Computed values

Calculations on Cs2PdHg2Cl8 (space group C2/m) with r2SCAN+rVV10 yield a calculated density of 4.686 g/cm3, a mean nearest-neighbour distance of 2.502 angstrom, an a-axis length of 11.91 angstrom, a lattice parameter b of 6.831 angstrom, a c of 9.917 angstrom and a lattice parameter β (conventional cell) of 111.8 °.
Calculations on MoRu12 (space group Im-3) (+0.75% biaxial strain in the (001) plane) with DFT (r2SCAN) yield a calculated density of 11.66 g/cm3, a mean nearest-neighbour distance of 2.590 angstrom, a shortest Mo nearest-neighbour distance of 2.647 angstrom, a longest Mo bond length in the first coordination shell of 2.675 angstrom and an ε_zz (z normal to the (001) plane) of -0.602 %.
With DFT-PBEsol, we obtain for Ni₃CeB₂ (space group No. 191) a calculated density of 8.432 g/cm3, a mean nearest-neighbour distance of 2.227 angstrom, an a-axis length of 5.108 angstrom, a c of 2.944 angstrom and a Ni-site bond length averaged over the 4 nearest neighbours of 2.084 angstrom.
With DFT (r2SCAN), we obtain for AlIn₂N₂As (space group No. 8) a calculated density of 5.888 g/cm3, a mean nearest-neighbour distance of 2.095 angstrom, an a-axis length of 12.15 angstrom, a lattice parameter b of 3.544 angstrom, a c of 5.093 angstrom and a lattice parameter β (conventional cell) of 112.4 °.